DFT results

According to GGA-PBEsol, a Co_B^0 center in B4CoFe7 in Amm2, orthorhombic (calculated in a cell of 36 atoms) has a DOS within ~0.4 eV of E_F of 0.952 states/eV per atom, a spin polarisation in the vicinity of the Fermi level of -2.73 %, a net spin magnetic moment per cell of 36.49 μ_B and a largest atomic spin magnetic moment of 1.890 μ_B. According to HSE, Ga2SSeTe in Cm has a theoretical largest eigenvalue gap in the neighborhood of the Fermi level of 1.491 eV and a theoretical E_LUMO − E_HOMO of 1.491 eV. At the r2SCAN+rVV10 level, the (11-20) surface of Li2NbF6 in P-31m (9.9 Å film) (remark: doubtful: it includes the strain energy of another functional's geometry) shows a surface energy of 1.18 J m⁻². At the optPBE-vdW level, a V_Au^0 center in Au2HfPd in Pmmn, orthorhombic (calculated in a cell of 32 atoms) shows a DOS within ~0.4 eV of E_F of 0.443 states/eV per atom. At the r²SCAN level, Ge4Ir2LaSr in Amm2, orthorhombic shows a lattice parameter a of 4.343 Å, a b of 4.470 Å, a c-axis length of 17.36 Å, a calculated density of 8.884 g/cc, a mean nearest-neighbour distance of 2.648 Å and a smallest interatomic separation of 2.396 Å. At the mBEEF level, a (11-20)-oriented Mg2P2Sr surface in P-3m1, trigonal (10.7 Å slab) shows a theoretical VBM–CBM gap of 1.93 eV. At the PET-OMat-S (machine-learned potential) level, GaPdRuZr in I-4m2, tetragonal shows a Hill-averaged shear modulus G_H of 55.52 GPa, a Young's modulus (Voigt–Reuss–Hill average) of 150.0 GPa, a single-crystal elastic constant C11 of 207.4 GPa, a single-crystal elastic constant C12 of 143.8 GPa, a single-crystal elastic constant C13 of 147.9 GPa and a single-crystal elastic constant C33 of 212.7 GPa. According to HSE, the (110) surface of Cd3HgSe4 in Pmn21 (11.3 Å film) has a surface energy of 0.23 J m⁻². According to GGA-PBEsol, a Ca_Sr center (site 2 of 2) in Ba3O7Sr4 in Immm, orthorhombic (1/8 substitution) has a substitutional energy of -0.03 eV. According to HSE, ordered Hg0.5Zn0.5Se0.75Te0.25 in P-4m2, tetragonal has a theoretical largest eigenvalue gap in the neighborhood of the Fermi level of 0.554 eV and a theoretical E_LUMO − E_HOMO of 0.554 eV. When undoped HgSe (F-43m) is measured, the band gap is 0.0 eV (zero-gap material). At the HSE level, a Ge_Hg center in cinnabar-type mercury(II) selenide (1/12 substitution) shows a theoretical largest eigenvalue gap in the neighborhood of the Fermi level of 0.923 eV and a theoretical E_LUMO − E_HOMO of 0.923 eV. At the SG4 level, I substituting for S (site 3 of 3) in Rb2Ag4S3 in C2/m (1 in 12) shows a theoretical E_LUMO − E_HOMO of 0.000 eV. At the r²SCAN level, a (001) slab of Mn6MoTi5 (film thickness ~12 Å, {110}-oriented with respect to the parent cubic axes, Nb in place of the outermost Ti) (remark: doubtful) shows a magnetic moment per atom of 0.41 μB per atom. According to r²SCAN, a Te_I center in CaI6Mn2 in P-31m, trigonal (1/18 substitution) has a net spin magnetic moment per cell of 29 μ_B and a largest atomic spin magnetic moment of 4.641 μ_B. At the GGA-PBEsol level, PSc5Se4 in I4/m, tetragonal (remark: without LO-TO splitting) shows a highest optical phonon frequency at Γ of 381 cm-1. At the PET-OMat-S (machine-learned potential) level, a Si_Al center in ordered Sc2CuGa0.5Al0.5 in R-3m, rhombohedral (1/4 substitution) shows a substitutional energy of -0.68 eV.